DFT results

According to MS2, Pb5STe4 (R-3m) has a hole mass (harmonic mean over directions) of 0.108 m_e. According to LDA, barium nickel oxide (BaNiO2) (#63) (+2.4% (100) biaxial strain) (remark: doubtful) has a hole mass (harmonic mean over directions) of 1.535 m_e. According to r2SCAN+rVV10, Pb2SeBr2 (#166) (-2.4% uniaxial strain parallel to [1-100]) has a hole mass (harmonic mean over directions) of 0.517 m_e, an energy relative to the unstrained cell of 2.023 meV/atom and a uniaxial stress, positive in tension of -0.791 GPa. According to PBEsol, Sr4PBiS (#107) (under 1 GPa) has a hole mass (harmonic mean over directions) of 0.425 m_e.